Calculated properties

Crystal & Space group & Case & Theory & Remark & Result \\
\hline
Cu2Al3 & P-3m1, No. 164 & V_Cu–V_Al complex & r2SCAN + transition-state theory with r2SCAN vibrations & this method missed its lab check on diffusion in compounds; its lowest form is 2 × Cu vacancy plus Cu on Al's site; a lower path may exist & log10 of the defect diffusivity in the basal plane in cm²/s at 300 °C -10.8 \\
Y vacancy on the Y-terminated (010) surface of CrB-type YSi & - & unreconstructed surface, lowest-energy termination & PBEsol + transition-state theory with r2SCAN vibrations & the same calculation in r2SCAN missed its lab check on pure metals' adatoms; this ideal face wouldn't be stable in equilibrium & lg D_defect (D in cm²/s, 300 °C, along [001]) -26.1; log10 of the surface mass-transport diffusivity δD (cm³/s) at 100 °C along [001], stoichiometric crystal -57.3; log10 of the surface mass-transport diffusivity δD (cm³/s) at 300 °C along [001], stoichiometric crystal -40.5; log10 of the surface mass-transport diffusivity δD (cm³/s) at 400 °C along [001], stoichiometric crystal -35.9 \\
Al3Ti & I4/mmm, No. 139 & point defect v_Ti, D0_22 structure & RPBE + transition-state theory with r2SCAN vibrations & the same calculation in r2SCAN missed its lab check on diffusion in compounds & log10 of the defect diffusivity in the basal plane in cm²/s at 300 °C -23.6 \\
Cu & Fm-3m, No. 225 & Cu divacancy & RPBE + transition-state theory with r2SCAN vibrations & the same calculation in r2SCAN missed its lab check on diffusion in compounds, but not in pure metals & log10 Dd (Dd in cm²/s, diffusivity of the defect itself, T = 300 °C) -6.6 \\
HfSi2 & Cmcm, No. 63 & point defect Si_i & PBEsol + transition-state theory with r2SCAN vibrations & the same calculation in r2SCAN missed its lab check on diffusion in compounds & log10(D_defect,a / cm² s⁻¹) at 300 °C -9.1 \\
the Rh adatom on Al/Rh-terminated CsCl-type RhAl(110) & - & ideal cut & r2SCAN + transition-state theory with r2SCAN vibrations & this method missed its lab check on pure metals' adatoms; uses lower magnetic states in which it wasn't relaxed & lg D_defect (D in cm²/s, 300 °C, along [001]) -9.6; log10 of the surface mass-transport diffusivity δD (cm³/s) at 100 °C along [001], stoichiometric crystal -48.3; log10 of the surface mass-transport diffusivity δD (cm³/s) at 300 °C along [001], stoichiometric crystal -34.7; log10 of the surface mass-transport diffusivity δD (cm³/s) at 400 °C along [001], stoichiometric crystal -30.9 \\
nickel vacancy defect at the (011)-oriented surface of MnP-type NiSi terminated by silicon atoms & - & unreconstructed surface, lowest-energy termination & r2SCAN + transition-state theory with r2SCAN vibrations & this method missed its lab check on pure metals' adatoms; a lower path may exist; may not be converged with the cell's size & lg D_defect (D in cm²/s, 300 °C, ⊥ [100]) -12.1; log10 [δ_sD_s (cm³/s)] across [100], 100 °C, stoichiometric compound -34.7; log10 [δ_sD_s (cm³/s)] across [100], 300 °C, stoichiometric compound -25.7; log10 [δ_sD_s (cm³/s)] across [100], 400 °C, stoichiometric compound -23.2 \\
Al3Ni & Pnma, No. 62 & Ni_Al–V_Al defect complex & PBEsol + transition-state theory with r2SCAN vibrations & the same calculation in r2SCAN missed its lab check on diffusion in compounds; its lowest form is Ni vacancy plus 2 × Ni on Al's site; a lower path may exist & log10 of the defect diffusion coefficient along the c axis in cm²/s at 300 °C -13.1 \\
PdSi & Pnma, No. 62 & Si_Pd–V_Pd defect complex & RPBE + transition-state theory with r2SCAN vibrations & the same calculation in r2SCAN missed its lab check on diffusion in compounds; a lower path may exist & log10 of the defect diffusion coefficient along the c axis in cm²/s at 300 °C -18.1 \\
Al3V & I4/mmm, No. 139 & point defect Al_i, D0_22 structure & PBEsol + transition-state theory with r2SCAN vibrations & the same calculation in r2SCAN missed its lab check on diffusion in compounds & log10 of the defect diffusivity in the basal plane in cm²/s at 300 °C -8.3 \\
Al adatom on Al/Ni-terminated D513 Ni2Al3(11-20) & - & unreconstructed surface & RPBE + transition-state theory with r2SCAN vibrations & the same calculation in r2SCAN missed its lab check on pure metals' adatoms; its lowest form is Al on Ni's site plus Ni adatom; this ideal face wouldn't be stable in equilibrium & lg D_defect (D in cm²/s, 300 °C, along [001]) -6.1 \\
Al5W & P6_322, No. 182 & Al_W–V_W defect complex & r2SCAN + transition-state theory with r2SCAN vibrations & this method missed its lab check on diffusion in compounds; its lowest form is Al vacancy plus 2 × Al on W's site; uses lower magnetic states in which it wasn't relaxed & log10 of the defect diffusion coefficient along the c axis in cm²/s at 300 °C -41.5 \\